[PET-OMAD-S (machine-learned potential)] PdCuAl2 (P4/mmm), neutral Cu vacancy, 32-atom cell, from the pure elements: defect formation energy = 0.5 eV
[PBEsol+DMFT] Ni₃In (No. 194), ruthenium substituting for indium, on 1 of 6 sublattice sites: largest persistent d-electron local moment in the paramagnet = 0.334 μB, largest instantaneous d-electron local moment = 1.593 μB
[optB88-vdW] Bi₃SbGa₂Te₉ (No. 8), two-dimensional crystal, 2 monolayers (remark: doubtful): electron affinity χ = 4.8 eV
[DFT (r2SCAN)] Sc2Sb2SeS (P4mm): mean atomic volume = 22 Å³/atom
[hybrid DFT (HSE06)] Pd2Ni2AgIn5 (P3m1), neutral Ni vacancy (site 2 of 2), 30-atom cell, from the pure elements (remark: doubtful: it includes the strain energy of another functional's geometry): defect formation energy = 0.5 eV
[DFT-PBEsol] BaAgCuSe₂ (No. 67): formation energy from the elements = -0.8 eV/atom
[PET-OMAD-S (machine-learned potential)] (0 1 0) Ti₂TaNb₃ surface (No. 2), d_slab = 16.0 Å: surface formation energy = 2.2 J/m2
[DFT (r2SCAN)] Pd₃Te₈ (No. 148): DOS within ~0.4 eV of E_F = 0.505 states/eV per atom
[hybrid DFT (HSE06)] Ag₂HgSiS₄ (No. 31), copper substituting for mercury, on 1 of 4 sublattice sites: calculated maximum gap around the Fermi energy = 1.752 eV, calculated energy gap between occupied and unoccupied states = 0.000 eV
[DFT-PBEsol] CuAl2-type iron hemiboride, gallium substituting for iron, on 1 of 16 sublattice sites: DOS within ~0.4 eV of E_F = 0.865 states/eV per atom, spin polarization near the Fermi level = -9.68 %, total spin magnetic moment of the cell = 23.22 μB, largest atomic spin magnetic moment = 1.725 μB
[DFT-PBEsol] InGaSeTe, magnesium substituting for indium in a sheet, on 1 of 9 sublattice sites (remark: doubtful): substitution energy E_sub = -0.1 eV
[hybrid DFT (HSE06)] RbLaSiC4N8 (I-4): calculated maximum gap around the Fermi energy = 5.569 eV, calculated energy gap between occupied and unoccupied states = 5.569 eV
[DFT (r2SCAN)] (11-20) In₃Ga₂PSb₄ surface (No. 160), d_slab = 4.4 Å: electron affinity χ = 3.7 eV
[hybrid DFT (HSE06)] Ba2RuInO6 (Fm-3m), Cl substituting for O, 1 in 18 (remark: not the ground state): calculated energy gap between occupied and unoccupied states = 1.425 eV, total spin magnetic moment of the cell = 8 μB, largest atomic spin magnetic moment = 1.820 μB
[DFT (r2SCAN)] ZnIrF₆ (No. 148), neutral zinc-on-iridium antisite defect, pure-element reservoirs, 32-atom supercell: defect formation energy = -1.1 eV
[r2SCAN+D3(BJ)-ATM] LaPd4Ag2 (I4/mmm), In substituting for Ag, 1 in 8: DOS within ~0.4 eV of E_F = 0.353 states/eV per atom
[PET-OMAD-S (machine-learned potential)] TiNb₄TaC₆ (No. 1), neutral carbon vacancy (next to 5 Nb and 1 Ta), pure-element reservoirs, 36-atom supercell: defect formation energy = 0.0 eV
[hybrid DFT (HSE06)] Sc₄V₃FeO₁₂ (No. 2): magnetization M = 0.6 μ_B/atom
[DFT-PBEsol] (0 1 0) Ge₅S₂SeTe₂ surface (No. 8), d_slab = 5.9 Å: nearest-neighbor distance averaged over all atoms = 2.476 angstrom, height difference between the highest and lowest nuclei in the film = 4.120 angstrom, shortest interatomic distance = 2.206 angstrom
[DFT (LDA)] cadmium dibromide (No. 186), two-dimensional crystal, 2 monolayers: ionization potential = 7.4 eV
[DFT (LDA)] CaC2-type yttrium dicarbide: DOS within ~0.4 eV of E_F = 0.263 states/eV per atom
[DFT (r2SCAN)] Sc4Ag2InAl (R-3m): mean atomic volume = 21 Å³/atom
[DFT (LDA)] Ga₄Al₂AsSb₅ (No. 1), indium substituting for gallium (next to 4 Sb), on 1 of 12 sublattice sites: substitution energy E_sub = 0.2 eV
[EAM (force field)] (11-20) Ag₂Cu₇ surface (No. 148), d_slab = 6.8 Å: surface formation energy = 1.2 J/m2